Q: What does r2SCAN+rVV10 give for the band of the symmetric Hf-O stretch of O bonded to C and Hf (one mode per cell) at the reacting site after the step N-H* + Hf(OMe)4 → N-Hf(OMe)3* + MeOH on β-Si3N4(0001) with 6.0 NH2 and 6.0 NH per nm² (1.5 nm² cell) (remark: the product may have lower forms; less sure, as it couples to atoms that were held)?
A: The proportion of the band due to the named motion is 66 %.

Task: estimate the r2SCAN+rVV10 result for the band of the bend of CH bonded to two C and Ru (mixed with the bend of OH bonded to two Al; the 5th highest in wavenumber of 5 such; 5 modes per cell) at the reacting site after the step O-H* + Ru(EtCp)2 → O-Ru(EtCp)* + EtCpH on surface-hydroxylated α-Al2O3(0001) with bridge-bonded OH at an areal density of 15.3 nm⁻² (1.4 nm² supercell) (remark: the product may have lower forms).
Answer: proportion of the band due to the named motion 58 %

Q: What does r2SCAN+rVV10 give for the band of the scissor of CH2 bonded to two C (mixed with the antisymmetric deformation of CH3 bonded to C; one mode per cell) at the reacting site before the step O-H* + O-Si(nPr)Cl2* → (O)2Si(nPr)Cl* + HCl (earlier: Si(nPr)Cl3 binds at O-H and loses Cl as HCl) on amorphous SiO2 surface with 4.1 OH groups per nm² (1.5 nm² supercell) (remark: one small patch, and a learned potential made the glass)?
A: The proportion of the band due to the named motion is 55 %.

Task: estimate the r2SCAN+rVV10 result for the band of the Zr-O stretch of OH bonded to two Zr (mixed with the bend of OH bonded to two Zr; one mode per cell) at the reacting site after the step O-H* + MoO2Cl2 → O-MoO2Cl* + HCl on hydroxylated m-ZrO2(001) with 7.5 bridging OH/nm² (1.1 nm² supercell) (remark: the product may have lower forms; less sure, as it couples to atoms that were held).
Answer: proportion of the band due to the named motion 56 %